DFT-r2SCAN run on Ti₃Pt₄Sb₄ [I4̄2m], at 600 K finished: frequency below which phonons contribute 50% of κ_L in 100 nm grains = 55 cm-1, frequency below which phonons contribute 90% of κ_L in 100 nm grains = 97 cm-1
DFT-r2SCAN run on Dy₂TiO₅ [Pnma] (remark: without LO-TO splitting) finished: top zone-centre optical mode = 862 cm-1
DFT-HSE06 run on SrMnF6 [R-3] finished: ion-clamped dielectric constant = 2.30, index of refraction (n) = 1.52, birefringence δ = 0.015, reflectance R (hν < E_g) = 0.042, clamped-ion polarisability = 8.36 Å³ per formula unit
r2SCAN with spin–orbit coupling run on sodium sulphide [Pnma], conduction-band electrons finished: S (900 K, doping 1e+18 cm⁻³) = -477 μV/K, S (900 K, doping 1e+19 cm⁻³) = -283 μV/K, S (900 K, doping 1e+20 cm⁻³) = -114 μV/K
r2SCAN with spin–orbit coupling run on ZrSeS [P3m1] (remark: The undoped crystal's own electrons and holes change the coefficient by 10 μV/K or more up to 10¹⁹ per cm³ at 900 K, and the second set's often at heavier doping and lower temperature too. Those values hang on the gap, and on giving electrons and holes the same relaxation time. r2SCAN usually makes a gap too narrow. HSE06 gives these bands a gap of 1.19 eV) finished: S_undoped(600 K) = 16 μV/K, S_undoped(900 K) = -8 μV/K
r2SCAN+rVV10 run on Hg₂Cd₃SeS₄ [I4̄m2] finished: calculated direct band gap = 0.49 eV, bandgap calculated with spin–orbit coupling (SOC) = 0.45 eV
HSE06 with spin–orbit coupling run on 4H-tin(IV) selenide [P6₃mc], conduction-band electrons finished: S (300 K, doping 1e+18 cm⁻³) = -448 μV/K, S (300 K, doping 1e+19 cm⁻³) = -254 μV/K, S (300 K, doping 1e+20 cm⁻³) = -94 μV/K, S (300 K, doping 1e+21 cm⁻³) = -26 μV/K
r2SCAN with spin–orbit coupling run on Cs₂P₃ [Fmmm] (remark: The undoped crystal's own electrons and holes change the coefficient by 10 μV/K or more up to 10¹⁸ per cm³ at 900 K, and the second set's often at heavier doping and lower temperature too. Those values hang on the gap, and on giving electrons and holes the same relaxation time. r2SCAN usually makes a gap too narrow. HSE06 gives these bands a gap of 1.37 eV) finished: intrinsic a-axis thermopower at 600 K = -139 μV/K, intrinsic a-axis thermopower at 900 K = -156 μV/K, thermopower S (undoped, b direction, 600 K) = 172 μV/K, thermopower S (undoped, b direction, 900 K) = 102 μV/K, S_c (undoped, 600 K) = -446 μV/K, S_c (undoped, 900 K) = -305 μV/K
DFT-r2SCAN run on MoSi2-type Ti₂Zn finished: free-carrier plasma frequency = 3.9 eV, ⟨v_F²⟩^(1/2) = 0.32 ×10⁶ m/s, ω_log = 17 meV, λ-weighted rms phonon frequency √⟨ω²⟩ = 22 meV, electron-phonon coupling constant λ times mean square phonon energy = 290 meV², phonon energy at which the cumulative electron-phonon coupling λ(ω) reaches half its total = 20 meV
r2SCAN+rVV10 run on C₈H₄N₂O₂ [P2₁/c] (remark: without LO-TO splitting) finished: top zone-centre optical mode = 3220 cm-1
r2SCAN with spin–orbit coupling run on CuGa₃As₂Se₂ [P4̄m2], conduction-band electrons (remark: The undoped crystal's own electrons and holes change the coefficient by 10 μV/K or more up to 10¹⁸ per cm³ at 600 K and up to 10¹⁹ at 900 K, and the second set's often at heavier doping and lower temperature too. Those values hang on the gap, and on giving electrons and holes the same relaxation time. r2SCAN usually makes a gap too narrow. HSE06 gives these bands a gap of 0.91 eV) finished: peak relaxation-time-normalized power factor at room temperature with S at least 100 μV K⁻¹ in absolute value = 0.81 ×10¹⁰ W/(m K² s), peak relaxation-time-normalized power factor at 600 K with S at least 100 μV K⁻¹ in absolute value = 3.5 ×10¹⁰ W/(m K² s)
DFT-r2SCAN run on MgBeS₂ [I4̄2d] finished: calculated direct band gap = 3.66 eV
r2SCAN with spin–orbit coupling run on Na2BaSi2O6 [P21], holes finished: highest power factor normalised by the relaxation time at room temperature = 7.9 ×10¹⁰ W/(m K² s), highest power factor normalised by the relaxation time at 600 K = 9.4 ×10¹⁰ W/(m K² s), highest power factor normalised by the relaxation time at 900 K = 11 ×10¹⁰ W/(m K² s)
HSE06 with spin–orbit coupling run on Sr₂Ca₂Bi₂O [I4/mmm] finished: intrinsic a-axis thermopower at 600 K = -43 μV/K, intrinsic a-axis thermopower at 900 K = -31 μV/K, S_c (undoped, 600 K) = -42 μV/K, S_c (undoped, 900 K) = 49 μV/K
DFT-r2SCAN run on Cu₂InAlSe₃S [P1] finished: highest polar LO phonon frequency = 423 cm-1
r2SCAN with spin–orbit coupling run on ordered HgTe₀.₇₅S₀.₂₅ [P4̄m2], conduction-band electrons (remark: The undoped crystal's own electrons and holes change the coefficient by 10 μV/K or more up to 10¹⁸ per cm³ at 300 K, up to 10¹⁹ at 600 K and up to 10¹⁹ at 900 K, and the second set's often at heavier doping and lower temperature too. Those values hang on the gap, and on giving electrons and holes the same relaxation time. r2SCAN usually makes a gap too narrow. HSE06 gives these bands a gap of 0.02 eV) finished: S (600 K, doping 1e+18 cm⁻³) = -64 μV/K, S (600 K, doping 1e+19 cm⁻³) = -94 μV/K, S (600 K, doping 1e+20 cm⁻³) = -52 μV/K
PBEsol with spin–orbit coupling run on Ba2PtCu [R3m] finished: EPC constant λ = 0.35, share of the total EPC constant due to the three lowest-frequency phonon branches = 43 %, SC transition temperature (Tc) = 0.00 K, superconducting critical temperature T_c (anisotropic calculation) = 0.00 K, renormalized Sommerfeld coefficient γ_0(1 + λ_ep) = 13 mJ/(K² mol of formula units), D(E_F) including both spins = 1.04 per eV per atom
DFT-r2SCAN run on K3B3O4(OH)4·2H2O [Cmc21] finished: ion-clamped dielectric constant = 2.32, ionic permittivity = 3.94, index of refraction (n) = 1.52, birefringence δ = 0.044, reflectance R (hν < E_g) = 0.043, clamped-ion polarisability = 17.4 Å³ per formula unit
r2SCAN+U run on AlMoO₃ [P2₁/m] finished: phonon free energy F_ph(50 K) = 79 meV atom⁻¹, phonon free energy F_ph(100 K) = 78 meV atom⁻¹, phonon free energy F_ph(200 K) = 72 meV atom⁻¹, phonon free energy F_ph(298 K) = 60 meV atom⁻¹, phonon free energy F_ph(600 K) = -11 meV atom⁻¹, phonon free energy F_ph(1000 K) = -158 meV atom⁻¹
DFT-r2SCAN run on Pd3P2S8 [P-3m1] finished: fixed-lattice el-ph contribution to dE_g/dT at room temperature = -0.38 meV/K, electron-phonon zero-point renormalization of the band gap (fixed lattice) = -80 meV, constant-volume vibrational band-gap renormalisation at room temperature = -157 meV
DFT-r2SCAN run on Ba₂Zn₂SbAsF₂ [P4mm], at 300 K (remark: These force constants put the top of the spectrum at 286 cm⁻¹, where frozen waves give 309, so the fit is doubtful) finished: lattice thermal conductivity along the a axis within a single 100 nm grain = 2.6 W m-1 K-1, b-axis lattice thermal conductivity of a single 100 nm grain = 2.6 W m-1 K-1, single-grain lattice thermal conductivity κ_l (c axis, 100 nm grain) = 1.4 W m-1 K-1
DFT-r2SCAN run on hafnium(IV) fluoride [P2₁/c], at 600 K finished: lattice thermal conductivity along the a axis within a single 100 nm grain = 2.5 W m-1 K-1, b-axis lattice thermal conductivity of a single 100 nm grain = 2.5 W m-1 K-1, single-grain lattice thermal conductivity κ_l (c axis, 100 nm grain) = 2.1 W m-1 K-1
DFT-r2SCAN run on thortveitite-type indium disilicate, at 300 K finished: lattice contribution to the thermal conductivity = 9.5 W m-1 K-1, isotopically pure κ_ph = 9.5 W m-1 K-1, lattice thermal conductivity of a polycrystal with 100 nm grains = 5.6 W m-1 K-1, thermal diffusivity due to phonons = 4.0 mm²/s, C_V per unit volume = 2.35 MJ/(m³ K), heat-capacity-weighted relative anharmonic linewidth (% of phonon frequency) = 1.6
DFT-r2SCAN run on LaCrOS₂ [Pnma], at 300 K finished: 50% thermal conductivity accumulation frequency = 63 cm-1, 90% thermal conductivity accumulation frequency = 201 cm-1